First-principles data

Crystal; System; Theory; Remark; Interlayer relaxation between cation layers 1 and 2 relative to the bulk (numbered from the surface with the higher vacuum level) [%]; Interlayer relaxation between cation layers 2 and 3 relative to the bulk (numbered from the surface with the higher vacuum level) [%]; Interlayer relaxation between cation layers 3 and 4 relative to the bulk (numbered from the surface with the higher vacuum level) [%]; Interlayer relaxation between cation layers 4 and 5 relative to the bulk (numbered from the surface with the higher vacuum level) [%]; Interlayer relaxation between cation layers 5 and 6 relative to the bulk (numbered from the surface with the higher vacuum level) [%]; Interlayer relaxation between cation layers 6 and 7 relative to the bulk (numbered from the surface with the higher vacuum level) [%]
unsupported slab model of β-Ga2O3(010) built from 10 cation layers of the C2/m crystal; indexed with a = 12.2 Å, b = 3.0 Å, c = 5.8 Å, 2 × (3 O → 2 N) per face per 69 Å² cell; r2SCAN+rVV10; "not checked against measurements; it may have no barrier to the lower form; only metastable"; -10.9; 16.7; -7.0; 4.2; -2.7; 3.4
a free-standing (001) film of 8 cation layers cut from tetragonal (P42/nmc) Hf0.5Zr0.5O2; indexed on a 3.6 × 3.6 × 5.2 Å cell, Hf and Zr in alternate planes, with 2 H2O taken up on each face per 26 Å² cell; r2SCAN+rVV10; "not checked against measurements; it may have no barrier to the lower form; sensitive to the arrangement of H; only metastable"; -1.4; -1.4; -0.7; -0.4; -0.2; 0.0